formula	case	method	remark	result
bare cubic TaN(100), distorted	reaction MoF6 → MoF5* + F*, 1.54 nm² periodic slab model	r2SCAN+rVV10	this method missed its lab check on barriers; a lower path may exist; a structure isn't fully relaxed; the ideal slab's distortion is peculiar to this cell	ΔE‡ (from the adsorbed state) 0.06 eV; ETS − E(separated reactants) -5.82 eV
rutile MgF2	B_i, atoms exchanged with reservoirs of the pure elements	HSE06	a lower state may be missing; not checked against measurements	E_form (EF at midgap) 2.96 eV; equilibrium charge state for a mid-gap Fermi level 3 e; E_f(q = +3, EF = E_VBM) -11.24 eV; E_f(q = +1, EF = E_VBM) 0.08 eV; E_f(q = 0, EF = E_VBM) 7.60 eV; E_f(q = -1, EF = E_VBM) 15.43 eV